Calculated properties

1. PSc5Se4 in I4/m, no. 87: DFT (LDA) electronic density of states near the Fermi level (within about 0.2 eV) 0.510 states/eV per atom
2. chalcopyrite GaAlAs2 in I-42d, (110) surface, 10.0 Å film: r2SCAN+SOC (remark: doubtful: it includes the strain energy of another functional's geometry) specific surface energy 0.80 J m-2
3. Mo2NiAl9 in P1, neutral N interstitial, 36-atom cell, from the pure elements: optB88-vdW (remark: doubtful: it includes the strain energy of another functional's geometry) ΔE_f -0.35 eV
4. Ca2Cu2Ga, thin film exposing the (100) face, ca. 8 Å thick, outermost calcium exchanged for cadmium: GAM electronic density of states near the Fermi level (within about 0.2 eV) 0.579 states/eV per atom
5. AlC2SnTi6 in Fm-3m, no. 225: DFT-PBEsol formation energy per atom -0.67 eV per atom
6. Cr2HfN5Zr2 in C2/m, no. 12: DFT-PBEsol shortest interatomic distance 2.080 Å
7. HgS3Zn2(11-20) slab in R3m, no. 160, t_film = 3.9 Å: DFT-HSE06 specific surface energy 0.22 J m-2
8. CrHf2In(110) slab in P4/mmm, no. 123, t_film = 6.9 Å: DFT-HSE06 (remark: doubtful) net spin moment 0.50 μB per atom
9. CoMo5Ta6(001) slab in Immm, no. 71, t_film = 6.7 Å: WC vacuum work function 4.60 eV
10. Hf2InN in R3m: PET-OMat-S (machine-learned potential) elastic tensor component C44 78.05 GPa, Poisson's ratio ν_H in the Hill approximation 0.257, longitudinal wave speed c_L in a polycrystal 4.573 km s⁻¹, polycrystalline transverse sound velocity 2.617 km s⁻¹, elastic Debye temperature θ_D 336.8 K
11. Ba4LaSn3O12 in Im-3m, neutral Ar interstitial, 40-atom cell: DFT-PBEsol electronic density of states near the Fermi level (within about 0.4 eV) 0.536 states/eV per atom
12. InTi4(010) slab in Immm, no. 71, t_film = 7.8 Å: DFT-r2SCAN specific surface energy 1.91 J m-2
13. CoGaGe(110) slab in F-43m, no. 216, t_film = 5.9 Å: DFT-r2SCAN (remark: doubtful) electronic density of states near the Fermi level (within about 0.2 eV) 0.787 states/eV per atom
14. Ge2MnRhSr, thin film exposing the (100) face, ca. 8 Å thick, outermost manganese exchanged for titanium: HISS electronic density of states near the Fermi level (within about 0.2 eV) 0.365 states/eV per atom, DOS spin polarization near E_F 15.05 %, maximum site-projected spin moment 4.131 Bohr magnetons
15. Cu2CdSiSSe3 in Cm, (010) surface, 4.0 Å film: DFT-r2SCAN electron affinity 3.84 eV
16. AgHS in Aem2, no. 39: rVV10 lattice constant a 4.797 Å, unit-cell parameter b 7.525 Å, c 6.264 Å